Compound  Space group  System  Functional  Average distance between the defect Si atom and 4 neighboring O atoms [Å]  Average distance between the defect Al atom and 2 neighboring O atoms [Å]
cubic Y2O3  Ia-3  Al on Y's site next to Si on Y's site, charge +1, C1 symmetry  HSE06 at r2SCAN's lattice  1.678  1.845